Simulation summary

r²SCAN+rVV10 gives gadolinium ditelluride (GdTe₂) (P4/nmm) a nearest neighbours (Te–Te) of 3.14 Å and a nearest neighbours (Gd–Te) of 3.20 Å. r2SCAN gives BaSi2O2N2 (Pbcn) a nearest neighbours (Si–O) of 1.61 Å, a nearest neighbours (Si–N) of 1.74 Å and a nearest neighbours (Ba–O) of 2.76 Å. r²SCAN+U gives indium manganite (MnInO₃) (P6₃/mmc) a nearest neighbours (Mn–O) of 1.91 Å and a nearest neighbours (In–O) of 2.20 Å. r2SCAN gives Cu1 S2 Y1 (Pnma) a nearest neighbours (Cu–S) of 2.29 Å and a nearest neighbours (Y–S) of 2.66 Å. r²SCAN+rVV10 predicts that SrSI (C2/m) has a nearest neighbours (S–S) of 2.13 Å, a nearest neighbours (Sr–S) of 3.00 Å and a nearest neighbours (Sr–I) of 3.30 Å. r²SCAN+rVV10 predicts that diphosphorus triselenide (P₂Se₃) (P2₁/c) has a nearest neighbours (P–Se) of 2.28 Å. r2SCAN gives Ag3 B5 O9 (P2₁2₁2₁) a nearest neighbours (B–O) of 1.37 Å and a nearest neighbours (Ag–O) of 2.17 Å. r²SCAN+rVV10 predicts that Sn2TeSe3 (Pm) has a nearest neighbours (Sn–Se) of 2.71 Å and a nearest neighbours (Sn–Te) of 2.89 Å.